formula  space group  functional  unit-cell edge length a [Å]  lattice parameter b [Å]  lattice parameter c [Å]  volumetric mass density [g cm⁻³]  average nearest-neighbor distance [Å]  shortest nearest-neighbor distance [Å]
VMoCo2Si2  Pmn21  PBEsol  3.528  5.975  6.821  7.412  2.321  2.221